Calculated properties

The reaction BH3(g) + H* → BH2* + H2(g) (exchange with a surface group; the two bonds swap partners) at a surface Si atom at a step's edge on hydrogen-terminated Si(001)-2×1 surface with SB steps in the non-rebonded configuration (4.73 nm² cell) was studied in ωB97M-V//r²SCAN+rVV10 (remark: not checked against measurements; a higher saddle may lie on the way; the saddle covers only a later part of the step), where its activation energy from the adsorbed state equals 0.86 eV, its ΔE_TS with reactants at infinite separation as reference equals 0.17 eV and its ΔE‡_rev (adsorbed products) equals 0.12 eV.
The etch step (*O)3Si(OH) + HF(g) → (*O)3SiF + H2O(g) (HF replacing OH) on amorphous SiO2 slab with an areal density of 4.1 OH per nm² (at a site where one Si atom starts bonded to O at 1.59, O at 1.61, O at 1.64, O at 1.65 Å, 1.45 nm² cell) was studied in ωB97M-V//r²SCAN+rVV10 (remark: r2SCAN+rVV10 missed its lab check on barriers; a lower path may exist; one patch of a glass that a learned potential made; one site of one small amorphous model; the surface is metastable, as it has a lower form), where its activation energy from the adsorbed state equals 1.52 eV, its saddle-point energy relative to the separated reactants equals 0.90 eV and its barrier for the reverse step, starting from the adsorbed products equals 1.71 eV.